{"compound": "monoclinic InGaZnO4", "space_group": "P2/m, No. 10", "system": "O interstitial, Ga and Zn arranged in rows, -1 charge state, total spin 1/2, symmetry close to Cs", "method": "DD-PBE0 on HSE06 geometries", "remark": "this charge is never the stable one; the state is in doubt", "N↑ − N↓ summed over all Ga atoms [electrons]": -0.01, "N↑ − N↓ summed over all In atoms [electrons]": 0.00, "N↑ − N↓ summed over all O atoms [electrons]": 1.02, "N↑ − N↓ summed over all Zn atoms [electrons]": -0.01}